First-principles data

CCSD(T)//ωB97X-D3(BJ) run on gaseous VCl3(NHMe), name: trichloro(methylamido)vanadium (remark: not checked against measurements; a large triples correction) finished: IE_v = 8.37 eV, vertical electron affinity EA_v = 2.24 eV, EA_adiab = 2.77 eV
B2GP-PLYP-D3(BJ)//ωB97X-D3(BJ) run on gaseous Cu(acac)(thf), name: (acetylacetonato)(tetrahydrofuran)copper (remark: not checked against measurements; the double hybrid and the other functionals disagree) finished: IE_v = 7.53 eV
r2SCAN-D4//ωB97X-D3(BJ) run on gaseous BCl2(NiPr2), name: dichloro(diisopropylamino)borane (remark: this method's mean absolute error is over its lab check's limit) finished: IE_v = 8.81 eV
r2SCAN-D4//ωB97X-D3(BJ) run on gaseous YCp2H, name: bis(cyclopentadienyl)hydridoyttrium (remark: not checked against measurements) finished: IE_v = 7.97 eV, adiabatic ionization energy (rearranged cation) = 6.80 eV, EA_adiab = 0.44 eV, first VDE of the corresponding monoanion = 0.51 eV
B2GP-PLYP-D3(BJ)//ωB97X-D3(BJ) run on gaseous ScEt2(OH), name: diethyl(hydroxo)scandium (remark: not checked against measurements) finished: IE_v = 7.90 eV, AIE = 7.24 eV, adiabatic electron affinity (AEA) for forming the rearranged anion = 0.34 eV, vertical detachment energy of the rearranged anion = 0.74 eV
B2GP-PLYP-D3(BJ)//ωB97X-D3(BJ) run on gaseous BBr3(NHMe2), name: tribromo(dimethylamine)boron (remark: not checked against measurements) finished: IE_v = 9.33 eV, AIE = 8.90 eV, electron affinity (adiabatic, anion in loosely held pieces) = 0.45 eV, anion vertical detachment energy (anion consists of loosely bound fragments) = 3.03 eV
CCSD(T)//ωB97X-D3(BJ) run on gaseous ZnMe(NC4H8), name: methyl(pyrrolidino)zinc (remark: not checked against measurements) finished: IE_v = 7.54 eV, AIE = 7.17 eV
CCSD(T)//ωB97X-D3(BJ) run on gaseous Y(vinyl)3, name: trivinylyttrium (remark: not checked against measurements) finished: IE_v = 8.80 eV, adiabatic ionization energy (rearranged cation) = 5.28 eV, EA_adiab = 0.41 eV, first VDE of the corresponding monoanion = 0.84 eV